Computed values

1. Ge2C3 (R3m), external pressure of 6 GPa: GFN1-xTB (tight binding) DOS within ~0.2 eV of E_F 0.176 states/eV per atom